HSE06 ΔSCF on r2SCAN+rVV10 geometries gives a surface Al atom (bonded to 3 N, and to C of the adsorbate; 1.6 Å below the adsorbate-free surface's top heavy atom) beside reacted ZnEt2 (split into C2H5Zn (on F) and C2H5 (on Al)) on AlN(0001) surface with three F atoms per four surface Al atoms (surface coverage 1.00 nm⁻²) (remark: its lab check passed, but had no case like this; the slab has an unscreened polarization field; the slab's own field lowers the top's lines by roughly 0.55 eV against the substrate's; other products may be lower) an Al 2p3/2 relative binding energy (substrate line set to zero) of -0.92 eV.

DFT-HSE06 predicts that Si-site In near the a-SiO2/a-InGaZnO4 interface (interface 1, depth 5.5 Å into a-SiO2, 4 oxygen neighbors) (remark: one site in one model; this method missed its lab check) has a (0/-1) charge transition level above the VBM of amorphous InGaZnO4 of 0.93 eV, a trap depth below the conduction band of amorphous InGaZnO4, 0/-1 transition of 1.70 eV, a (0/-1) charge transition level above the VBM of amorphous SiO2 of 1.67 eV and a trap depth below the conduction band of amorphous SiO2, 0/-1 transition of 5.80 eV.

optB86b-vdW on r2SCAN geometries predicts that Zn on C's site in Ta2C (space group P-3m1) (remark: not checked against measurements) has a defect formation energy of dissolved Zn, carbon chemical potential from diamond, Zn from its bulk of 6.01 eV.

HSE06 on r2SCAN geometries predicts that an O atom (bonded to 3 Ga; 3.04 Å from the defect) at an O vacancy holding one H (charge -1; as H on metal; the missing O was bonded to 3 Ga and 1 Zn; nearest metals Ga at 1.6 Å, Ga at 1.7 Å, Ga at 2.3 Å, Zn at 2.6 Å and Ga at 3.4 Å) in amorphous Ga-Zn mixed oxide with a molar Ga-to-Zn ratio of 5:1 (remark: such values missed their lab check; a learned potential made the glass; metals trap two of the electrons) has a ¹⁷O QCC (C_Q) of 6.23 MHz.

DFT-r2SCAN gives Zn on Pd's site in amorphous Pd80Si20 (mean over sites) (remark: a learned potential made the glass) a Bader charge on the Zn atom of 0.53 e, an atomic volume of Zn from Bader analysis of 11.3 Å3, a m_Zn of 0 Bohr magnetons and a shortest interatomic distance from Zn of 2.54 Å.

r2SCAN+rVV10 predicts that the reaction Ni(TMEDA)* + 2 F* → Ni vacancy + NiF2(TMEDA)(g) (TMEDA = tetramethylethylenediamine) at a top Ni atom (originally bonded to 5 F) on NiF2 surface with (110) orientation (1.20 nm² supercell) (remark: not checked against measurements; another spin state is close in energy) has an E_des(etch product) of 6.44 eV.

DFT-r2SCAN gives the C-Zn pair (C_{O}–Zn_{In}) in bixbyite indium sesquioxide (net charge +3, at the In lattice position having 6 O atoms 2.13 to 2.23 Å away) a QTAIM charge of a single O atom 3.5 Å away from the defect centre of -1.26 e, an average net Bader charge of 2 indium atoms at a distance of 3.8 Å from the defect centre of 1.94 e and a QTAIM charge of a single O atom 4.1 Å away from the defect centre of -1.28 e.

DFT-PBEsol gives zinc-blende-type GaN alloyed with Ca and Sn at cation fractions of 4.17% and 4.17%, respectively (fully relaxed, single Ga44Ca2Sn2N48 SQS) (remark: not checked against measurements) a total energy difference with respect to the wurtzite phase of 25.3 meV per formula unit.

rev-vdW-DF2//r2SCAN+rVV10 gives the etch step (*Si)GeCl3 + *Ge-Cl → *Si + *Ge + GeCl4(g) (GeCl4 leaving, with a neighbour's Cl; once the site has reacted with 2 Cl2) on Si0.5Ge0.5(100)-(2×1):Cl (one Cl per dimer atom) (at the Ge that starts bonded to Cl at 2.18, Cl at 2.18, Cl at 2.19, Cl at 2.78 and Si at 2.53 Å, whose 2.53 Å bond breaks, 1.22 nm² cell) (remark: r2SCAN+rVV10 missed its lab check on barriers; a higher saddle may lie on the way; includes the strain of a crowded layer; one random arrangement of the alloy; the saddle covers only a later part of the step) an activation energy relative to the start of the reaction path of 0.10 eV and an overall activation energy (maximum energy rise from any state to any later state, desorption included) of 0.26 eV.

B3LYP-D4/C-PCM gives the second intermediate of aqueous Ga-As bond oxidation by H2O2 in the GaAs cluster model Ga(OH)2(H2O)-AsH2 (1 further explicit water, etchant at 1 mol/L, multistep oxidation; at this point: with the bond whole and a new group other than water on the metal) a Ga–As distance to the leaving group of 2.499 Å.

DFT-r2SCAN gives diffusion of the pair of substitutional S and a vacancy on Al sites along the (101)[010] symmetric tilt grain boundary in θ-CuAl2 (remark: not checked against measurements; a path might leave an antisite behind; a lower structure of the clean boundary exists) an Em along [010] of 1.15 eV, an Em along [-101] of 1.15 eV, an excess migration barrier over bulk for the easiest direction of 0.25 eV and a migration barrier in the easiest direction minus the bulk's, plus the segregation energy of -0.28 eV.

HISS gives Ga on Hf's site near the interface of amorphous HfO2 on amorphous InGaZnO4 (1.7 Å into the amorphous HfO2 from interface 2, at a site bonded to 6 O) (remark: one site in one model; a metastable level in HSE06; involves a charge at which the stack's own anions bond to each other; the same calculation in HSE06 missed its lab check) a (+1/0) charge transition level above the VBM of amorphous InGaZnO4 of 2.76 eV.

HSE06 on r2SCAN geometries gives an In atom (bonded to 7 O; to 6 O without the defect; 2.68 Å from the defect) at interstitial H (charge +1; as a hydroxyl; nearest metals Zn at 2.5 Å, In at 2.7 Å, Zn at 2.7 Å, In at 2.8 Å and Ga at 3.1 Å) in a-InGaZnO (In:Ga:Zn = 2:3:1) (remark: such values missed their lab check, which had only other elements; a learned potential made the glass; includes a lasting rearrangement of the glass) a ¹¹⁵In C_Q of 63 MHz.

optB88-vdW on rev-vdW-DF2 geometries predicts that an ordered monolayer of the sulfonic acid C4H10O3S (R-SO3H → RSO3* + H*, R = butyl, H* on a surface anion) on bare rutile TiO2(110) (5.23 molecules per nm², 2 per cell) (remark: this kind of calculation missed its lab check; sensitive to the slab's thickness; such changes were mostly too negative; not every molecule is bonded to the surface; protons moved, so the layer isn't quite the equation's product) has a WF shift vs. uncoated substrate (flat-band vacuum-level step) of -1.29 eV.

DFT-r2SCAN gives an O atom (bonded to 2 In and 2 Zn; 3.05 Å from the defect) at an O vacancy (charge +2; the missing O was bonded to 4 Zn; nearest metals Zn at 2.2 Å, Zn at 2.4 Å, Zn at 2.5 Å, Zn at 2.8 Å and Zn at 3.5 Å) in amorphous In-Zn mixed oxide with a molar In-to-Zn ratio of 1:3 (remark: such values missed their lab check; a learned potential made the glass) a ¹⁷O QCC (C_Q) of 2.85 MHz and an EFG asymmetry parameter η of 0.72.

r2SCAN molecular dynamics predicts that the recoil ejection of O from the surface of (100) surface of TiN, initially bare, where 8.4 N per nm² are each replaced by 2 O (O recoil perpendicular to and away from the surface, site 0.21 Å below the outermost atom, 3 O–Ti surface bonds, cell area 0.71 nm², 0 K) (remark: not checked against measurements; from the kinematics of one elastic head-on hit from behind, so not a sputtering threshold) has a minimum incident He ion energy to reach the recoil threshold of 17.4 eV, a minimum incident Ne ion energy to reach the recoil threshold of 11.3 eV, a minimum incident Ar ion energy to reach the recoil threshold of 13.6 eV, a minimum incident Kr ion energy to reach the recoil threshold of 20.7 eV, a minimum incident Xe ion energy to reach the recoil threshold of 28.8 eV and a minimum incident electron energy to transfer the threshold recoil energy of 75.6 keV.

r2SCAN+rVV10 gives the reaction Si-O + H2S → Si-SH + H-O of one molecule with one Si-O bond in non-crystalline SiO2 with 1 mol of OH per 6 mol of Si (simulation cell Si36O75H6) (before any molecule comes, for a single 1.61 Å bond picked because its product lies low, with 4 O on the attacked Si and 2 Si on the leaving O at 141° to the bond) (remark: the glass is a bond-switching model) a Bader charge on Si at the site of attack of 3.27 e and an AIM charge on the departing oxygen atom of -1.64 e.

DFT-r2SCAN gives a molybdenum(2 1 0) slab (space group Im-3m) (bulk cleaved between atomic layers separated by 0.70 Å, 15.5 Å slab, 1×1 in-plane cell, outermost Mo after relaxation) (remark: r2SCAN probably overstates the clean faces' magnetism) an outward relaxation relative to the bulk-terminated position of -0.21 Å, an in-plane displacement from the bulk position of 0.12 Å, a Bader charge of -0.13 e and a nearest-neighbor Mo-Mo distance of 2.562 Å.

DFT (LDA) gives Ce-substituted Pca2₁ HfO2, 12.5% of cation sites (epitaxial constraint: polar phase (001), biaxial strain 0%, orientation of lowest energy for this phase, 1 SQS, Hf28Ce4O64) (remark: not checked against measurements) a pseudocubic short-axis length of 5.032 Å, an intermediate pseudocubic lattice constant of 5.061 Å and a longest edge of the pseudocubic cell of 5.218 Å.

r2SCAN + transition-state theory gives interstitial O in amorphous In-Ga-Zn oxide (In:Ga:Zn = 2:1:2) (mean over sites) (remark: a learned potential made the glass; not checked against measurements; it may sooner change its charge at some sites; a lower hop is often missed) a log₁₀(k/s⁻¹) for the lowest-barrier hop of the excess oxide ion, q = -2, 100 °C of 4.5, a log₁₀(k/s⁻¹) for the lowest-barrier hop of the excess oxide ion, q = -2, 250 °C of 6.9 and a log₁₀(k/s⁻¹) for the lowest-barrier hop of the excess oxide ion, q = -2, 400 °C of 8.2.

harmonic transition-state theory on r2SCAN+rVV10//rev-vdW-DF2 predicts that dissociation of adsorbed HCN into CH* and N* on Al-terminated Ni2Al3(10-11) (remark: the same calculation in rev-vdW-DF2 missed its lab check on barriers) has a log10 of the forward rate coefficient in s⁻¹ at 200 °C of -1.1, a log10 of the forward rate coefficient in s⁻¹ at 300 °C of 1.4, a log10 of the forward rate coefficient in s⁻¹ at 400 °C of 3.2, a log10(k_rev/s⁻¹) at 300 °C, per site at unit coverages of -19.4 and a log10 of the reactive uptake coefficient per gas-surface collision at T = 300 °C of 0.0.

harmonic transition-state theory on r2SCAN+rVV10//rev-vdW-DF2 gives the reaction Co(iPr-dad)2* → Co(CH3CH(CH3)NCHCNCH(CH3)CH3)(iPr-dad)* + H* on Co/Si-terminated CoSi2(110) (iPr-dad: 1,4-diisopropyl-1,4-diazabutadiene) (remark: the same calculation in rev-vdW-DF2 missed its lab check on barriers) a log10 of the forward rate coefficient in s⁻¹ at 200 °C of 4.4, a log10 of the forward rate coefficient in s⁻¹ at 300 °C of 5.7, a log10 of the forward rate coefficient in s⁻¹ at 400 °C of 6.6, a log10(k_rev/s⁻¹) at 300 °C, per site at unit coverages of -12.6 and a log10 of the reactive uptake coefficient per gas-surface collision at T = 300 °C of -0.4.

DD-PBE0 on HSE06 geometries predicts that Sc on Si's site next to interstitial C in 4H-SiC (space group P63mc) (4H polytype, charge 0, spin 1/2, on the quasi-cubic site of Si, about Cs symmetry, nucleus: Si with 4 C at 1.83 to 1.95 Å, 4.6 Å from the atom with the most spin) (remark: the isotropic part lacks core polarization) has a ²⁹Si isotropic hyperfine coupling constant of -15.3 MHz and a ²⁹Si dipolar hyperfine coupling T (A∥ = a_iso + 2T) of -1.84 MHz.

PBEsol on r2SCAN+rVV10 geometries gives a rock-salt MgO supercell with 8 of its 16 Mg atoms replaced by Zn (P1, one SQS, σij = 0, pseudocubic frame with a ≤ b ≤ c) (remark: this method missed its lab check) an optical relative permittivity parallel to a of 4.12, an ε∞ along b of 4.12 and an optical-frequency dielectric constant for E ∥ c of 4.12.

PBEsol ΔSCF on r2SCAN+rVV10 geometries predicts that an O atom (in CO2; bonded to C) of reacted CO2 (inserted into a surface Si-Si bond) on 2×1-reconstructed Si(100) slab with both atoms of every dimer singly F-terminated (surface coverage 0.85 nm⁻²) (remark: not checked against measurements; other products may be lower; less sure, as electrons probably drifted into a level that the hole pulls down) has an EB(O 1s) − EB(O 1s, O bonded to C in CO2 gas) of -4.19 eV.

transition-state theory on RPBE//r2SCAN+rVV10 predicts that the reaction H2(g) + C2H5* → H* + C2H6(g) (exchange with a surface group; the molecule's H atom bonds to the surface group's C atom, and the rest of the molecule stays on the surface) at a surface In atom on otherwise uncovered (10-10) surface of InN (with an H-terminated N neighbour, 1.61 nm² supercell) (remark: not checked against measurements) has a log10 of the number of barrier crossings per second per free site from the gas at 1 Torr, 400 °C of -4.8, a log10 of the number of barrier crossings per second per free site from the gas at 1 Torr, 550 °C of -3.2 and a log10 of the number of barrier crossings per second per free site from the gas at 1 Torr, 700 °C of -2.1.

optB88-vdW//rev-vdW-DF2 predicts that cyclo[CH2CH2CH2CHCHCH] on Si/Ti-terminated (131)-oriented TiSi2 (C54 structure type, axes chosen so that a < b < c) (remark: the same calculation in rev-vdW-DF2 missed its lab check) has a formation energy (reference species: CH4(g), H2(g)) of 4.34 eV.

r2SCAN+rVV10 gives the band of the O-H stretch of hydrogen-bonded OH bonded to Si (one mode per cell) at the reacting site after the step Zn-O-H* + Hf(NMe2)4 → Zn-O-Hf(NMe2)3* + HNMe2 (earlier: ZnMe2 binds at O-H and loses Me as CH4, then H2O replaces the grafted group's Me with OH, releasing CH4) on α-cristobalite SiO2(101) with a single-silanol density of 4.9 nm⁻² (1.6 nm² surface cell) (remark: not checked against measurements; the product may have lower forms) an infrared band strength per cell for out-of-plane polarisation of 820 km/mol.

DFT-PBEsol gives migration of the Zn_{Ga}–V_{Ga} pair in cubic gallium(III) arsenide (path: the lowest for long-range travel, charge -4) (remark: the pair may not be bound; a rival form or path lies close; the same calculation in r2SCAN missed its lab check) a pressure derivative of the migration barrier, dE_m/dP of 0.6 Å3, a strain derivative of the migration barrier for biaxial strain in the (001) plane (tensile positive), minimum over orientations of -48 meV/%, a strain derivative of the migration barrier for biaxial strain in the (001) plane (tensile positive), maximum over orientations of 73 meV/%, a minimum strain derivative of the migration barrier over orientations, uniaxial stress along [110] (tensile strain positive) of -26 meV/% and a largest (most positive) strain coefficient of the migration energy among orientations, under uniaxial tension along [110] of 58 meV/%.

DFT-HSE06 gives Nb on Hf's site next to S on O's site in monoclinic HfO2 (space group P21/c) (charge -1, spin 1, on the O site with 3 Hf at a mean 2.08 Å, about C1 symmetry, nucleus: Hf with 6 O at 2.04 to 2.34 Å and 1 S at 2.37 Å, 4.41 Å from the atom with the most spin) a Voronoi spin population of the atom of 0.019 electrons, a PAW-sphere s spin population of the atom of 0.001 electrons, a p-projected spin magnetization within the atom's PAW sphere of 0.001 electrons and a d-projected spin magnetization within the atom's PAW sphere of 0.016 electrons.

DD-PBE0 on HSE06 geometries predicts that the Mg-N pair (Mg_{Al}–N_{O}) in sapphire (aluminium oxide) (charge 0, spin 1, about C1 symmetry, nucleus: Al with 5 O at 1.80 to 1.94 Å and 1 N at 2.25 Å, 2.25 Å from the atom with the most spin) has a ²⁷Al nuclear quadrupole coupling constant (NQCC) of 4.42 MHz and a Voronoi spin population of the atom of 0.016 electrons.

r2SCAN ΔSCF on HSE06 geometries predicts that a Zr atom (bonded to 1 H at 2.00 Å and 6 O at 2.06 to 2.20 Å; bonded to the added H; 1.6 Å into the orthorhombic Hf0.5Zr0.5O2 from the interface) at an O vacancy with added 2 H (charge +2; at the interface) in a stack of amorphous SiO2 with an orthorhombic Hf0.5Zr0.5O2(100) overlayer (remark: atoms' shifts narrowly missed their lab check; one small model of the interface; the alloy is an ordered stand-in) has a XPS binding-energy shift of Zr 3d from the same atom's defect-free value of 0.76 eV.